clean Ru(0001) surface, band of the symmetric N-C stretch of CH3 bonded to N (mixed with the rock of CH3 bonded to N; 4 modes per cell) at the reacting site after the step Hf(NMe2)4 → Hf(NMe2)3* + NMe2*, supercell cross-section 1.0 nm² by DFT (PBEsol) (remark: such values missed their lab check in r2SCAN+rVV10; the product may have lower forms) -> intensity-weighted mean harmonic frequency 954 cm^-1
intermetallic CuAl₂ (space group I4/mcm), Clᵢ diffusion by RPBE on rescaled r2SCAN geometries (remark: not checked against measurements) -> classical energy barrier to three-dimensional migration (no ZPE) 1.60 eV, ZPE-corrected 3D migration barrier (ZPE from r2SCAN) 1.58 eV